a TiO$_2$/ZrO$_2$ superlattice (rutile phase, (001) stacking) (Amm2 phase at zero stress, repeating sequence of 3 and 3 cation layers, undistorted rutile axes chosen with a ≤ b) was studied in r2SCAN+rVV10 (remark: not checked against measurements), where its lattice parameter along the a axis equals 4.728 angstrom, its length of lattice vector b equals 4.728 angstrom, its length of lattice vector c equals 3.112 angstrom, its formula-unit volume equals 34.78 Å³ and its maximum absolute deviation of the lattice angles α, β, γ from 90° equals 0.6 °.
Within DFT-PBEsol, La,Ta co-doped antipolar orthorhombic Pbca Hf$_{0.5}$Zr$_{0.5}$O$_2$ with 12.5% La and 12.5% Ta on the cation sites (fully relaxed Hf$_{12}$Zr$_{12}$La$_4$Ta$_4$O$_{64}$ supercell, one special quasi-random structure) (remark: not checked against measurements) is found to have a shortest lattice parameter of the pseudocubic cell of 5.074 angstrom, an intermediate pseudocubic lattice parameter of 5.125 angstrom and a largest of the three pseudocubic cell lengths of 5.268 angstrom.